First-principles data

## trigonal In3N2As (P3m1)
MACE-MPA-0 (machine-learned potential) results
lowest q = 0 optical phonon frequency ν_opt (minus sign if imaginary): 23.25 cm-1

## orthorhombic PtPd2Cu (Cmmm)
HISS results
lowest q = 0 optical phonon frequency ν_opt (minus sign if imaginary): 86.61 cm-1

## rhombohedral ordered In0.5Al0.5N (R3m)
PBEsol results
lowest q = 0 optical phonon frequency ν_opt (minus sign if imaginary): 62.96 cm-1

## tetragonal Hf2GaBi3 (P-4m2), (001)-plane biaxial strain: -4.5%
PET-MAD-S 1.6 (machine-learned potential) results
lowest q = 0 optical phonon frequency ν_opt (minus sign if imaginary): 61.16 cm-1